Computed values

Calculations on the reaction ZrCl4 → ZrCl3* + Cl* at a full inhibitor layer of (dimethylamino)trimethylsilane (bound by SiMe3(NMe2) → SiC5H14N* + ½ H2; 2.0 per nm²) on bare (110) face of tungsten (1.48 nm² cell, gas at 10 Pa) with transition-state theory on rev-vdW-DF2//r2SCAN+rVV10 (remark: not checked against measurements; a higher saddle may lie on the way; an unconfirmed saddle; the inhibitors move aside, over an unknown barrier; with estimated vibrations) yield a Arrhenius activation energy of the reaction from the adsorbed state (250 °C) of 0.28 eV, a log10 of the rate constant of the reaction from the adsorbed state in s⁻¹ (250 °C) of 10.4, a log10 of the reverse rate constant in s⁻¹ (250 °C) of 5.8 and a log10 of the forward rate per site in s⁻¹, ignoring the reverse reaction (250 °C) of 4.2.
With LAK on r2SCAN geometries, we obtain for a Zn atom (bonded to 4 O; 3.41 Å from the defect) at interstitial H (charge -1; as H on metal; nearest metals Zn at 1.5 Å, Ga at 2.1 Å, In at 3.3 Å, Zn at 3.4 Å and Ga at 3.5 Å) in amorphous In-Ga-Zn oxide (In:Ga:Zn = 1:2:1) (remark: such values missed their lab check; a learned potential made the glass; usually not the lowest form at this charge; includes a lasting rearrangement of the glass) a quadrupole coupling C_Q of ⁶⁷Zn of 28.9 MHz.
With HSE06, we obtain for N_O + F near the interface of amorphous Al₂O₃ on amorphous InGaZnO₄ (2.5 Å into the amorphous InGaZnO4 from interface 1) (remark: one site in one model; includes a wider rearrangement of the stack; its depth differs with its charge; not checked against measurements) a binding energy (positive if bound) relative to interstitial F 6.3 Å into the amorphous InGaZnO4 (Fermi level at the VBM of amorphous InGaZnO4) of -2.29 eV and a binding energy (positive if bound) relative to interstitial F 6.3 Å into the amorphous InGaZnO4 (Fermi level at mid-gap of amorphous InGaZnO4) of 0.46 eV.
Calculations on the second intermediate in the aqueous cleavage of the Ge-Si bond of GeH(SiH3)F-SiH3 (a cluster model of SiGe) by F⁻ (3 further explicit waters, etchant at 1 mol/L, associative path; at this point: with the bond broken and a new group on the center) with ωB97M-V/SMD//B3LYP-D4 yield an intrinsic atomic orbital charge on the central Ge of 1.08 e, an intrinsic atomic orbital charge on the leaving Si of -0.26 e and a Ge-O Wiberg bond order (new bond) of 0.33.
With LAK ΔSCF on r2SCAN geometries, we obtain for the O atom (of those within 4 Å) whose 1s level changes most at an O vacancy (charge +2) in a-GaZnO (Ga:Zn = 5:1) (remark: not checked against measurements; a learned potential made the glass; without the cell's charged background, about 0.2 eV higher per unit of positive charge; some sites include a lasting rearrangement of the glass) a core-level O 1s binding-energy shift (relative to its element's mean in the defect-free film, mean over 7 sites) of 0.66 eV, a core-level O 1s binding-energy shift (relative to its element's mean in the defect-free film, lowest of 7 sites) of -0.23 eV and a core-level O 1s binding-energy shift (relative to its element's mean in the defect-free film, highest of 7 sites) of 1.68 eV.
With r2SCAN+rVV10//rev-vdW-DF2, we obtain for the loss of one H atom from adsorbed HCOO to the Rh(111) surface, leaving CO₂* and H*, at a CO precoverage of 6.0 per nm² (1.01 nm² cell) (remark: the same calculation in rev-vdW-DF2 missed its lab check on clean surfaces' barriers; the barrier may be too high, as the path starts above the reactants' lowest state; the slab's lower magnetic state isn't used) an activation barrier from the adsorbed reactant of 1.26 eV, a reverse activation barrier from the separately adsorbed products of 1.14 eV and an energy of the transition state less that on the clean surface, both relative to the gas of 0.42 eV.
With HSE06, we obtain for intermetallic Al₆Re (Cmcm, no. 63) (remark: not checked against measurements) a ballistic conductance per area (across the (111) plane) of 0.246 ×10¹⁵ S/m² and a ballistic conductance per area (mean over all planes) of 0.251 ×10¹⁵ S/m².
Calculations on an O atom (bonded to 2 In and 1 Ga; to 2 In and 2 Ga without the defect; 3.42 Å from the defect) at an O vacancy (charge +2; the missing O was bonded to 1 In and 2 Ga; nearest metals In at 1.9 Å, Ga at 2.0 Å, Ga at 2.1 Å, In at 3.3 Å and In at 3.4 Å) in a-InGaO (In:Ga = 1:2) with r2SCAN (remark: not checked against measurements; a learned potential made the glass; includes a lasting rearrangement of the glass; without the cell's charged background, about 0.2 eV higher per unit of positive charge; with the core hole its sign may differ) yield an initial-state O 1s binding-energy shift (relative to its element's mean in the defect-free film) of -0.18 eV and an initial-state O 1s binding-energy shift (relative to the same atom without the defect) of -0.31 eV.